Calculated properties

Task: estimate the DFT-PBEsol result for Zn₂Pu [P6/mmm].
Answer: second-order elastic constant C12 58.42 GPa, second-order elastic constant C13 43.98 GPa, second-order elastic constant C33 121.4 GPa, second-order elastic constant C44 48.14 GPa, ν_VRH 0.244 and longitudinal sound velocity vl (polycrystalline) 3.562 km s⁻¹

Task: estimate the r2SCAN+D3(BJ) result for C2F6Hg2O6S2 [P-1] (at 1.5 GPa) (remark: doubtful).
Answer: hole effective mass (harmonic mean over directions) 4.975 m_e

Q: What does evGW0@r2SCAN give for Ag2Al2S3Te [C2] (-0.8% uniaxial strain along [001])?
A: The calculated direct band gap is 2.908 eV.

Q: What does DFT (LDA) give for MoRuAl [P-6m2]?
A: The E_form is -0.15 eV/atom.

Q: What does DFT (r2SCAN) give for phi-In₂Ag [I4/mcm] (+0.5% strain applied along the [110] axis)?
A: The DOS near EF (about ±0.2 eV) is 0.380 states/eV per atom.

Q: What does r2SCAN+D3(BJ) give for Hf2VSe4Te2 [C2/m]?
A: The ρ_calc is 7.157 g/cm^3, the average nearest-neighbor distance ⟨dNN⟩ is 2.627 Å, the lattice parameter a is 14.68 Å, the b is 3.671 Å, the length of lattice vector c is 8.885 Å and the lattice parameter β (conventional cell) is 108.4 °.

Task: estimate the PET-OMAD-S (machine-learned potential) result for CuPt₂Sc [P4/mmm].
Answer: compression modulus 177 GPa

Q: What does DFT (LDA) give for RbIBr₂ (rubidium dibromoiodide) [R3̄m] (+2.4% strain applied along the [0001] axis)?
A: The average electron effective mass is 0.66 m_e.

Task: estimate the hybrid DFT (HSE06) result for SiC (silicon carbide) [P3m1].
Answer: average electron effective mass 0.34 m_e
Experiment gives SiC (phase not stated) an electron mass of 0.6 m_e (mean value).

Task: estimate the DFT (LDA) result for ScGeSbSe₄ [R3m] (remark: doubtful: the gap is so narrow that the bands may be crossed or inverted).
Answer: calculated Eg 0.13 eV

Q: What does DFT-PBEsol give for HfSi₃O₈ [C2/m]?
A: The average electron effective mass is 0.86 m_e.

Q: What does hybrid DFT (HSE06) give for K₂TeCl₄I₂ [I4/m]?
A: The E_form is -1.15 eV/atom.

Q: What does DFT (r2SCAN) give for Co₃Ag₃Mo₂ [Amm2]?
A: The DOS near EF (about ±0.2 eV) is 0.642 states/eV per atom, the spin polarisation of the electronic states near the Fermi level is 26.97 % and the largest on-site spin moment is 1.580 μ_B.

Task: estimate the DFT-PBEsol result for MnW5 [Cmmm] (spins ferromagnetic).
Answer: average volume per atom 15.0 Å^3/atom

Q: What does rev-vdW-DF2 give for TaHfVS₆ [R3] (at the lattice parameters of VHfTaSe₆)?
A: The magnetization M is 0.22 μB per atom.

Q: What does MACE-MPA-0 (machine-learned potential) give for MoNbBa₂O₆ [Fm3̄m] (remark: not the ground state)?
A: The lowest optical phonon frequency at Γ (imaginary shown as negative) is 71.47 cm⁻¹.

Q: What does DFT (LDA) give for K3AsS4 [I-43m]?
A: The average electron effective mass is 0.61 m_e.

Task: estimate the DFT (r2SCAN) result for antiperovskite Ca3SnO [Pm-3m].
Answer: E_form -1.82 eV/atom

Q: What does hybrid DFT (HSE06) give for InGa3Al4P8 [R3m]?
A: The lattice parameter a is 3.901 Å, the length of lattice vector c is 76.55 Å, the ρ_calc is 3.357 g/cm^3 and the average nearest-neighbor distance ⟨dNN⟩ is 2.373 Å.

Q: What does DFT (LDA) give for C₄H₅N₃S [P1̄] (remark: doubtful: it includes the strain energy of another functional's geometry)?
A: The E_form is -0.10 eV/atom.

Q: What does DFT (r2SCAN) give for Fe₆Si [R3̄m] (ferromagnetic configuration)?
A: The magnetization M is 2.11 μB per atom.

Task: estimate the hybrid DFT (HSE06) result for Ga₃MoZr₄ [I4/mcm] (8 GPa).
Answer: average volume per atom 17.7 Å^3/atom

Task: estimate the DFT (r2SCAN) result for NbHf₂Sb [Ama2] (at the lattice parameters of Ti₂NbSb).
Answer: average nearest-neighbor distance ⟨dNN⟩ 2.688 Å and average Hf-site bond length (14 nearest neighbors) 3.041 Å

Task: estimate the DFT-PBEsol result for AuNi [R3̄m] (at the lattice parameters of PtAu).
Answer: magnetization M 0.26 μB per atom